First-principles data

- (11-20) trigonal RbLiPbCl6 surface in P312, slab thickness = 13.2 Å: HSE06 average distance from each atom to its closest neighbor 2.527 Å, height difference between the highest and lowest nuclei in the film 13.12 Å, minimum atomic pair distance r_min 2.171 Å
- Mg4CdHg5S2Se8 in Pm: r2SCAN volumetric mass density 5.782 g/cm3, average distance from each atom to its closest neighbor 2.589 Å, a-axis length 7.386 Å, unit cell dimension b 4.271 Å, unit cell dimension c 17.55 Å, conventional unit cell angle β 98.03 °
- orthorhombic Ru2IrNiAl4 in Pmm2: r2SCAN mean density of states in a window of roughly ±0.4 eV centred on E_F 0.255 states/eV per atom
- trigonal NiAg3In6 in P3m1, neutral vacant In site (Va(In)) (next to 5 Ag and 6 In), 30-atom supercell: r2SCAN mean radial displacement of the defect's first coordination shell (positive outward) -0.078 Å, maximum displacement of a host atom from its unrelaxed position 0.184 Å
- InGa2Te3, neutral vacant Te site (Va(Te)) (site 6 of 6) in a sheet, 36-atom supercell: r2SCAN-L E_vac − E_VBM 5.21 eV
- (1 0 0) orthorhombic La3FeC3 surface in Cmcm, slab thickness = 8.6 Å: HSE06 (remark: doubtful: it includes the strain energy of another functional's geometry) surface energy σ 1.27 J/m²
- (1 0 0) tetragonal uranium oxyselenide surface in P4/nmm, slab thickness = 7.6 Å: PBEsol+SOC maximum atom-resolved spin moment 1.772 μ_B, maximum on-site orbital magnetic moment (absolute value) 2.656 μ_B
- (1 1 0) monoclinic Sc2CrF8 surface in C2/m, slab thickness = 15.3 Å: N12 net magnetization 0.36 μ_B/atom
- rhombohedral MgZn3Se3Te in R3m, Cu dopant on a Zn site (Cu(Zn)) (site 3 of 3), site fraction 1/12: LDA (remark: doubtful: the moment doesn't fit the electron count, so bands are partly filled on this k-mesh) net magnetic moment of the simulation cell (spin only) 0.553 μ_B, maximum atom-resolved spin moment 0.111 μ_B
- ZrTiSe2Te2 in Pm, sheet, 2 layers: r2SCAN+D3(BJ) cleavage energy 0.38 J/m²
- tetragonal Au5In in P4/mmm, Zn dopant on an Au site (Zn(Au)) (next to 9 Au and 1 In), site fraction 1/20: HSE06 substitution energy -0.47 eV
- monoclinic Y6ScInN8 in P2/m, O dopant on a N site (O(N)) (site 3 of 4), site fraction 1/16: HSE06 calculated largest eigenvalue gap in the neighborhood of the Fermi level 1.386 eV, calculated occupied-unoccupied gap 0.000 eV
- MgZnTe2 in I-42d, (110) surface, 15.5 Å film: HSE06 calculated electronic band gap 2.89 eV
- (0 0 1) InRhO3 perovskite surface, slab thickness = 5.3 Å: r2SCAN calculated minimum vertical band gap 0.630 eV
- AgAlSnSe4 in Imma, P substituting for Se (next to 1 Ag, 2 Al and 1 Sn), 1 in 16: HSE06 (remark: doubtful: it includes the strain energy of another functional's geometry) substitution energy 2.09 eV
- rhombohedral Pb2TaRuO6 in R-3, Tl dopant on a Pb site (Tl(Pb)), site fraction 1/6: PBEsol mean density of states in a window of roughly ±0.4 eV centred on E_F 0.340 states/eV per atom, spin polarisation of the electronic states near the Fermi level -48.72 %, net magnetic moment of the simulation cell (spin only) 3.991 μ_B, maximum atom-resolved spin moment 0.846 μ_B